Simulation summary

According to DFT (r2SCAN), a neutral vacant barium site in Ba$_{2}$ZnO$_{2}$Cl$_{2}$ (space group C2/m, monoclinic) (28-atom supercell) has a calculated largest energy gap near the Fermi level of 3.938 eV and a calculated HOMO-LUMO gap of 0.176 eV.
At the DFT (r2SCAN) level, a calcium-for-potassium substitution (site 3 of 3) in K$_{3}$NaZn$_{2}$Sn$_{2}$ (space group Pm, monoclinic) (1-in-12 replacement) shows a calculated largest energy gap near the Fermi level of 0.240 eV and a calculated HOMO-LUMO gap of 0.000 eV.